Calculated properties

(111) face of silicon with one hydrogen atom chemisorbed on each outermost atom, band of the symmetric C-H stretch of CH3 bonded to N (3 modes per cell) at the reacting site after the step Si-H* + Hf(NEtMe)4 → Si-Hf(NEtMe)3* + HNEtMe, 1.2 nm² per periodic cell; rev-vdW-DF2 (remark: the product may have lower forms); bond length averaged over the stretching bonds 1.109 Å
OH-terminated amorphous SiO2 (4.1 OH nm⁻²), band of the O-H stretch of OH bonded to Si (one mode per cell) at the reacting site after the step O-H* + O-SiMe2(NMe2)* → (O)2SiMe2* + HNMe2 (earlier: SiMe2(NMe2)2 binds at O-H and loses NMe2 as HNMe2), 1.5 nm² per periodic cell; rev-vdW-DF2 (remark: one small patch, and a learned potential made the glass; the product may have lower forms); bond length averaged over the stretching bonds 0.970 Å
bare Ru(0001), band of the N-H stretch of NH bonded to N and two Ru (one mode per cell) at the reacting site after the step N2H4 → NHNH2* + H* (N2H4 dissociates at a bond to H), 1.0 nm² cell; rev-vdW-DF2 (remark: the product may have lower forms); bond length averaged over the stretching bonds 1.029 Å
AlN(10-10) with all Al on-top sites singly occupied by NH2 and all N on-top sites by H, band of the N-C stretch of CH3 bonded to N (mixed with the N-C stretch of CH2 bonded to C and N; skeletal bend at Hf bonded to five N; the highest in wavenumber of 3 such; one mode per cell) at the reacting site after the step N-H* + Hf(NEtMe)4 → N-Hf(NEtMe)3* + HNEtMe, 0.9 nm² per periodic cell; r²SCAN+rVV10 (remark: the product may have lower forms); bond length averaged over the stretching bonds 1.452 Å
β-Si3N4(0001) (NH2: 6.0 nm⁻², NH: 6.0 nm⁻²), band of the antisymmetric N-H stretch of hydrogen-bonded NH2 bonded to Si (one mode per cell) at the reacting site after the step Mo(CO)6 → Mo(CO)5* + CO, 1.5 nm² per periodic cell; r²SCAN+rVV10 (remark: the product may have lower forms); bond length averaged over the stretching bonds 1.010 Å; longitudinal interatomic force constant (Cartesian IFC) of the bond 42.0 eV/Å²; hydrogen-bond length from H to N or O 2.22 Å
hydroxylated w-ZnO(0001) with a bridging OH density of 5.6 nm⁻², band of the symmetric Si-C stretch of CH3 bonded to Si (one mode per cell) at the reacting site after the step O-H* + SiMe3(NMe2) → O-SiMe3* + HNMe2, 1.1 nm² per periodic cell; PBEsol (remark: the slab has an unscreened polarization field; the product may have lower forms); bond length averaged over the stretching bonds 1.884 Å
Ge(100)-(2×1), with one OH and one H on each dimer, and every OH on the same side of the row, band of the O-H stretch of OH bonded to Ge (3 modes per cell) at the reacting site before the step O-H* + MoO2Cl2 → O-MoO2Cl* + HCl, 1.3 nm² cell; r²SCAN+rVV10; bond length averaged over the stretching bonds 0.965 Å; longitudinal interatomic force constant (Cartesian IFC) of the bond 48.8 eV/Å²
bare α-Al2O3(0001) slab, band of the symmetric C-H stretch of CH3 bonded to Si (3 modes per cell) at the reacting site after the step SiMe3(NMe2) → SiMe3* + NMe2*, 1.4 nm² per periodic cell; r²SCAN+rVV10 (remark: the product may have lower forms); bond length averaged over the stretching bonds 1.095 Å; longitudinal interatomic force constant (Cartesian IFC) of the bond 29.8 eV/Å²